Computed values

| Formula | Case | Method | Remark | E_t − E_v (-1/-2), 4H-SiC [eV] |
|---|---|---|---|---|
| O vacancy near the interface of SiO2 on the ±c polar faces of 4H-SiC | 1.7 Å deep in a-SiO2 on C-face 4H-SiC (000-1), interface 2, 2 Si neighbours | HISS | one site in one model; one charge is only metastable; the same calculation in HSE06 missed its lab check | 3.88 |